First-principles data

Task: estimate the PBE+D3 result for 1T-SnSSe.
Answer: m_e* 0.36 m₀

Q: What does GGA-PBEsol give for orthorhombic Hf3Sn2GeSi2O16 [No. 25]?
A: The m_e* is 0.35 m₀.

Q: What does GGA-PBEsol give for NaLiTaNbO6 [C2] (remark: doubtful)?
A: The m_e* is 2.85 m₀.

Q: What does rev-vdW-DF2 give for a sheet of alpha-SnSe [Pnma] (1 layer) (remark: doubtful)?
A: The m_e* is 0.12 m₀.

Q: What does GGA-PBE give for a sheet of BN [P-6m2] (2 layers) (remark: doubtful)?
A: The m_e* is 0.86 m₀.

Task: estimate the PBE+D3(BJ) result for a nanosheet of CdI2-type HfS2 (1 layer).
Answer: m_e* 0.41 m₀

Q: What does r²SCAN+D3(BJ) give for a nanosheet of monoclinic W4SSe7 [No. 8] (1 layer)?
A: The m_e* is 0.34 m₀.

Task: estimate the r²SCAN+rVV10 result for Hf3ZrSe8 [P-3m1].
Answer: m_e* 0.44 m₀

Task: estimate the GGA-PBE result for monoclinic In2GeSiO7 [No. 8].
Answer: m_e* 0.29 m₀

Q: What does r²SCAN+rVV10 give for a nanosheet of alpha-MoO3 [No. 62] (1 layer)?
A: The m_e* is 0.64 m₀.

Task: estimate the GGA-PBE result for tetragonal TaAsO5 [No. 129].
Answer: m_e* 0.51 m₀

Q: What does r²SCAN+rVV10 give for MgSiO3 ilmenite?
A: The m_e* is 0.40 m₀.

Q: What does GGA-PBEsol give for a nanosheet of trigonal PtS2 [No. 164] (3 layers)?
A: The m_e* is 0.38 m₀.

Task: estimate the PBE+D3(BJ) result for monoclinic AlCl3 [No. 12].
Answer: m_e* 1.10 m₀

Task: estimate the GLLB-SC result for γ-Ge3N4 [No. 227].
Answer: m_e* 0.21 m₀

Task: estimate the GGA-PBEsol result for rhombohedral Ga2AlInO6 [No. 146].
Answer: m_e* 0.24 m₀